Mg(SH)I (P63mc) by r2SCAN+rVV10 -> mean atomic volume 22.7 Å3/atom
Ba4SrMn2O9 (No. 150) by r2SCAN+U -> mean atomic volume 15.6 Å3/atom
Mg3Pd12Pt (P4/mmm) by r²SCAN -> mean atomic volume 15.1 Å3/atom
RbPbRhCl6 (P312) by r2SCAN+rVV10 -> mean atomic volume 31.0 Å3/atom
Nb3InBi5 (No. 191) by r2SCAN+rVV10 -> mean atomic volume 28.7 Å3/atom
TiCoRhCu (No. 47) by r²SCAN -> mean atomic volume 12.7 Å3/atom
La2Ir4InAs3 (No. 115) by r²SCAN -> mean atomic volume 19.3 Å3/atom
NaZn2InTe4 (No. 121) by r2SCAN+rVV10 -> mean atomic volume 32.4 Å3/atom
Ba6Rh2AsI3 (C2/m) by r2SCAN+rVV10 -> mean atomic volume 38.4 Å3/atom
PrHI2 (No. 160) by r2SCAN+rVV10 -> mean atomic volume 29.0 Å3/atom
MoFe3Pt4 (No. 51) by r²SCAN -> mean atomic volume 14.3 Å3/atom
Fe5Ir (Cmmm) by r²SCAN -> mean atomic volume 12.4 Å3/atom